Simulation summary

| Crystal | System | Functional | Remark | Result |
|---|---|---|---|---|
| loss of one H atom from adsorbed NH3 to the surface, forming NH2* and H*, on Si-terminated TiSi2 (C54) (111) | - | rev-vdW-DF2 | this method missed its lab check | activation barrier from the adsorbed reactant 0.92 eV; energy of the transition state relative to the gas-phase reactant 0.23 eV |
| CH3NH(ads) → CH3N(ads) + H(ads) on the Mo(111) surface | - | RPBE//rev-vdW-DF2 | - | activation barrier from the adsorbed reactant 1.07 eV |
| reaction Rh(cyclo[CCHCHCHCH])(C2H4)2* → Rh(C2H4)2* + cyclo[CCHCHCHCH]* on Si-terminated MnP-type RhSi(011) (axes b < a < c) | - | RPBE//rev-vdW-DF2 | the saddle has no imaginary mode on a rigid slab; the barrier may be too low, as DFT didn't follow the whole path | activation barrier from the adsorbed reactant 0.93 eV |
| AlClF* → AlF* + Cl* on Al/Ni-terminated NiAl(110) | - | optB88-vdW//rev-vdW-DF2 | the same calculation in rev-vdW-DF2 missed its lab check; the saddle has no imaginary mode on a rigid slab | activation barrier from the adsorbed reactant 0.66 eV |
| SiBr2CH3_ads → SiBrCH3_ads + Br_ads on silicon-terminated tetragonal MoSi2(112) | - | optB88-vdW//rev-vdW-DF2 | the same calculation in rev-vdW-DF2 missed its lab check | activation barrier from the adsorbed reactant 0.53 eV |
| Mo(NH3)(CO)* → Mo(CO)* + NH3* on the Mo/N-terminated β-Mo2N(001) surface | - | r2SCAN+rVV10//rev-vdW-DF2 | the same calculation in rev-vdW-DF2 missed its lab check | activation barrier from the adsorbed reactant 1.17 eV |
| the reaction Ru(CH2CHCHCH2)(PhEt)* → Ru(cyclo[C(CHCH3)CHCHCHCHCH])(CH2CHCHCH2)* + H* on Ru(0001) precovered with 7.5 H per nm² | 1.59 nm² cell, PhEt: ethylbenzene | rev-vdW-DF2 | this method missed its lab check on clean surfaces' barriers | activation barrier from the adsorbed reactant 0.38 eV; energy of the transition state relative to the gas-phase reactant -2.76 eV; energy of the transition state less that on the clean surface, both relative to the gas 0.16 eV |
| decomposition of Ir(CH2CHCH2)* to Ir* + CH2CHCH2* over silicon-terminated IrSi(011) (indexed with b < a < c) | - | optB88-vdW//rev-vdW-DF2 | the same calculation in rev-vdW-DF2 missed its lab check; the surface itself rearranges; the barrier may be far too high, as the path may not begin at the reactant's lowest pose | activation barrier from the adsorbed reactant 1.38 eV |
| dissociation of adsorbed SiCl3CH2CHCH2 into SiCl2CH2CHCH2* and Cl* on Si-terminated NiSi2(111) | - | RPBE//rev-vdW-DF2 | - | activation barrier from the adsorbed reactant 1.30 eV; energy of the transition state relative to the gas-phase reactant 1.32 eV |
| reaction AlH(Me-amd)* → Al(Me-amd)* + H* on Al-terminated θ-CuAl2(001) | Me-amd: N,N'-dimethylacetamidinate | RPBE//rev-vdW-DF2 | the top lies below the separated reactants or products | activation barrier from the adsorbed reactant 0.25 eV |
| dissociation of adsorbed CHC(CH)N into CHCCH* and N* on Si-terminated CoSi2(111) | - | RPBE//rev-vdW-DF2 | the surface itself rearranges; a much lower path may exist | activation barrier from the adsorbed reactant 1.82 eV |
| reaction cyclo[CH2CH2CH2CH2CH2CH]* → cyclo[CH2CH2CH2CH2CHCH]* + H* on Al-terminated γ-TiAl(110) | - | r2SCAN+rVV10//rev-vdW-DF2 | the same calculation in rev-vdW-DF2 missed its lab check; the slab's lower magnetic state isn't used | activation barrier from the adsorbed reactant 1.07 eV |